Simulation summary

With HSE, we obtain for Cs2NaCrF6 in Fm-3m an incompressibility of 38 GPa. With PET-OMat-S (machine-learned potential), we obtain for ordered Hf$_{0.5}$Zr$_{1.5}$PbAs in #187 a Hill shear modulus of 29.64 GPa, a Young's modulus (Voigt–Reuss–Hill average) of 80.29 GPa, an ω$_{max}$(Γ) of the simulation cell of 255.4 cm-1, a relative energy E$_{rel}$ (reference: P3m1 ordering) of 0.219 meV per atom, a ν$_{VRH}$ of 0.354 and a polycrystalline longitudinal sound velocity of 3.781 km s⁻¹.